Calculated properties

compound & space group & lab value & theory & result \\
\hline
rhombohedral CsWF$_{7}$ & R3m & - & PBE & heat of formation -2.79 eV atom⁻¹ \\
V2O2(OH)3 & Cm & V2O2(OH)3 (häggite, C2/m): density 3.53 g/cm³ (from X-ray cell) & r2SCAN & density ρ 3.56 g/cm^3; atomisation energy per atom 4.99 eV atom⁻¹ \\